compound & case & method & remark & result \\
\hline
oxygen-vacancy–nitrogen complex near the amorphous SiO$_{2}$/amorphous InGaZnO$_{4}$ interface (model no. 2) & 1.3 Å into the a-InGaZnO$_{4}$ from interface 2 & DFT-HSE06 & one site in one model & net spin moment (charge state +5) 0.00 μB; length of the N atom's shortest bond, to O (charge state +5) 1.227 Å; intrinsic atomic orbital (IAO) charge of the N atom (charge state +5) 0.37 e \\
three-coordinate B bonded to three Ge atoms in place of a dangling-bond Ge near the Al$_{2}$O$_{3}$/Ge(001) boundary & bottom interface Ge(001)/Al$_{2}$O$_{3}$, no. 2, 0.5 Å on the Ge side & DFT-HSE06 & one site in one model & net spin moment (charge state -1) 1 μB; length of the B atom's shortest bond, to Ge (charge state -1) 2.035 Å; intrinsic atomic orbital (IAO) charge of the B atom (charge state -1) -0.56 e; largest Hirshfeld spin of one atom, on B (charge state -1) 0.42 μB \\
near-interfacial In_i defect in an a-Al$_{2}$O$_{3}$/a-InGaZn$_{4}$O$_{7}$ stack & site in a-InGaZn$_{4}$O$_{7}$ at 0.7 Å from interface no. 2, coordinated by 5 O in the +3 state and by 5 O in the +1 state & DFT-HSE06 & one site in one model; the defect moves or rebonds away from this site & net spin moment (charge state +1) 0.00 μB; length of the In atom's shortest bond, to O (charge state +1) 2.109 Å; intrinsic atomic orbital (IAO) charge of the In atom (charge state +1) 1.15 e \\
additional gallium atom in an amorphous Si-rich SiN:H matrix with 13 atomic percent hydrogen & charge state 0, ground-state site in each structural model, averaged over models & DFT-r2SCAN & the glass is a bond-switching model & net spin moment 1 μB \\